[r2SCAN+rVV10 shifted to the HSE06 gap] Na2Al2Te3S in #5: refractive index at long wavelengths = 2.31, electronic permittivity = 5.33, refractive index at 589 nm = 2.46, birefringence at long wavelengths = 0.111, birefringence at 589 nm = 0.136, Abbe number = 12
[r2SCAN] Y4CuAg2Zn in #166: colour CIELAB (L*) = 72, colour CIELAB (a*) = 0.00, colour CIELAB (b*) = 10, colour CIELAB (C*) = 10
[r2SCAN] KIrV2O8 in C2/m: nearest neighbours (V–O) = 1.61 Å, nearest neighbours (Ir–O) = 1.92 Å, nearest neighbours (K–O) = 2.81 Å
[r2SCAN+U+rVV10] TlCuFeBr5 in #15: net magnetic moment = 0.6 μB per atom
[HSE06] Pd4CuAgAu2 in #123: calculated band gap = 0.0 eV
[r2SCAN] ScMnPt2 in #139: absorption of a small sphere in water (400 to 700 nm) = 17 μm²/μm³, absorption of a small sphere in water (700 to 1350 nm) = 5.2 μm²/μm³
[r2SCAN+rVV10] C22H14O3 in #9: nearest neighbours (C–H) = 1.07 Å, nearest neighbours (C–C) = 1.20 Å, nearest neighbours (C–O) = 1.24 Å
[r2SCAN+rVV10] IrAsTe4 in #10: reflectance (450 nm) = 63 %, reflectance (550 nm) = 59 %, reflectance (633 nm) = 57 %, reflectance (650 nm) = 56 %